The O–Hf complex (O$_{\mathrm{N}}$–Hf$_{\mathrm{Al}}$) in w-AlN (charge -1, spin 1/2, about Cs symmetry, nucleus: Al with 3 N at 1.94 to 1.96 Å, 2.7 Å from the atom with the most spin) was studied in DD-PBE0 on HSE06 geometries, where its ²⁷Al quadrupolar coupling constant equals -10.9 MHz and its integrated spin magnetization in the atom's Voronoi volume equals 0.111 electrons.
The C–C complex (C$_{\mathrm{O}}$–C$_{\mathrm{Al}}$) in α-Al$_2$O$_3$ (charge 0, spin 1/2, about C1 symmetry, nucleus: Al with 5 O at 1.84 to 2.00 Å and 1 C at 2.06 Å, 2.06 Å from the atom with the most spin) was studied in hybrid DFT (HSE06), where its ²⁷Al quadrupolar coupling constant equals -2.76 MHz, its nuclear quadrupole coupling asymmetry η equals 0.62, its integrated spin magnetization in the atom's Voronoi volume equals 0.046 electrons, its s-orbital spin population in the atom's PAW sphere equals 0.007 electrons, its net p-electron spin within the atom's projector augmented-wave sphere equals 0.016 electrons and its d-projected spin magnetization within the atom's PAW sphere equals 0.009 electrons.